{"compound": "Al0.25Ga0.75N/AlN on GaN(0001)", "method": "HSE06 with spin–orbit coupling", "remark": "this method failed a lab check: barrier for holes", "valence-band offset (Al0.25Ga0.75N minus AlN) [eV]": 0.301}
{"compound": "hexagonal TaB2(10-11) covered by fcc Cu(110)", "method": "r²SCAN+rVV10", "work of separation [J/m²]": 2.79, "shortest nearest-neighbor distance across the interface [angstrom]": 2.05, "contact potential difference Φ(Cu) − Φ(TaB2) [eV]": 0.0664}
{"compound": "F-43m CuBr(110) on I-42d CuGaSe2(101), fit 2", "method": "r²SCAN+rVV10 with HSE06 band edges", "valence-band offset (CuBr minus CuGaSe2) [eV]": -0.0996, "conduction-band offset (CuBr minus CuGaSe2) [eV]": 0.724}
{"compound": "orthorhombic Ca2SnO4(010) with an ilmenite-type CaSnO3(0001) overlayer", "method": "r²SCAN+rVV10 with HSE06 band edges", "valence-band offset (CaSnO3 minus Ca2SnO4) [eV]": -0.437, "conduction-band offset (CaSnO3 minus Ca2SnO4) [eV]": -0.108}
{"compound": "rhombohedral LaAlO3(11-20) covered by hexagonal Ti(10-11)", "method": "r²SCAN+rVV10", "remark": "this method failed a lab check: work of separation", "work of separation [J/m²]": 2.52}
{"compound": "Ge2Si2O7", "space_group": "P21, no. 4", "method": "r2SCAN", "theoretical density [g/cm^3]": 3.10, "decomposition energy (negative if stable) [meV atom⁻¹]": 76, "E_coh [eV per atom]": 5.68}
{"compound": "face-centered cubic Pt(100) deposited on cubic CsCl(110)", "method": "r²SCAN+rVV10 with HSE06 band edges", "remark": "this method failed a lab check: a barrier's change between two metals on one substrate", "electron barrier height [eV]": 2.95, "hole barrier height [eV]": 3.64}
{"compound": "Zn4BeSi2O8(O2)", "space_group": "C2221, no. 20", "method": "r2SCAN", "V/N [A^3/atom]": 11.5}
{"compound": "R-3c Ga2O3(01-12) on P63mc GaN(11-20)", "method": "r²SCAN+rVV10", "work of separation [J/m²]": 3.06, "shortest nearest-neighbor distance across the interface [angstrom]": 1.90, "interfacial dipole [eV]": -0.145}
{"compound": "Cu/Si(111)", "method": "r2SCAN", "interfacial energy γ [J/m²]": 0.695}
{"compound": "cubic CdF2(110) covered by cubic TmMg(110)", "method": "r²SCAN+rVV10", "remark": "this method failed a lab check: work of separation", "work of separation [J/m²]": 3.62}
{"compound": "Si0.09375Ge0.90625/Si0.59375Ge0.28125Sn0.125 heterostructure, strained to Si0.75Ge0.25 (110)", "method": "HSE06 with spin–orbit coupling", "conduction-band offset (Si0.59375Ge0.28125Sn0.125 minus Si0.09375Ge0.90625) [eV]": -0.348, "valence-band offset (Si0.09375Ge0.90625 minus Si0.59375Ge0.28125Sn0.125) [eV]": 0.228, "calculated Eg(Si0.09375Ge0.90625) [eV]": 0.513, "calculated Eg(Si0.59375Ge0.28125Sn0.125) [eV]": 0.394}